compound & symmetry & system & theory & remark & result & measured \\
\hline
Al4CuIr & No. 97 & (100)-oriented surface, slab thickness = 12.2 Å & DFT-PBE & - & computed bandgap energy 0.00 eV & - \\
Ge2N2O & No. 36 & - & mBJ & - & computed bandgap energy 4.43 eV & - \\
SnNiSb2 & No. 160 & - & SevenNet-0 (machine-learned potential) & - & C44 3.51 GPa; Hill-averaged Poisson ratio 0.440; isotropic aggregate VP 3.092 km/s; speed of sound (shear waves, polycrystal) 1.010 km/s; elastic-constant Debye temperature TD 111.7 K & - \\
ordered Ga0.6Al0.4P0.2As0.8 & No. 160 & - & r2SCAN+D4 & doubtful: it includes the strain energy of another functional's geometry & enthalpy of formation -0.53 eV per atom & - \\
W2MoN3 & No. 155 & neutral missing W atom, 24-site supercell & DFT-PBE & - & near-Fermi-level density of states (DOS, window half-width ≈ 0.4 eV) 0.447 states/eV per atom & - \\
ordered Na0.5Li0.5BiO3 & No. 155 & - & DFT-PBEsol & - & highest zone-center phonon frequency of the computed cell 637.1 cm^-1 & - \\
Sc2CuAg & Fm-3m & - & PW91 & - & near-Fermi-level density of states (DOS, window half-width ≈ 0.4 eV) 0.910 states/eV per atom & - \\
antifluorite potassium selenide & - & - & DFT-PBE & - & isotropic aggregate VP 3.487 km/s; speed of sound (shear waves, polycrystal) 1.945 km/s; elastic-constant Debye temperature TD 190.4 K & - \\
PtRh & No. 166 & (10-10)-oriented surface, slab thickness = 5.5 Å & DFT-PBEsol & - & computed bandgap energy 0.00 eV & - \\
GeSe2 (germanium diselenide) & No. 15 & - & HSE06@PBE & - & computed bandgap energy 1.87 eV & GeSe2 (amorphous): optical gap = 2.2 eV (optical absorption) \\
MoW2Si6 & No. 21 & (001)-oriented surface, slab thickness = 13.2 Å & SevenNet-l3i5 (machine-learned potential) & - & surface energy σ 1.36 J/m² & - \\
NiMg3F8 & No. 10 & O-on-F substitution (site 2 of 4), 6.25% O doping & revPBE & - & net spin magnetization integrated over the cell 5 Bohr magnetons; highest spin moment of any atom 1.727 Bohr magnetons & - \\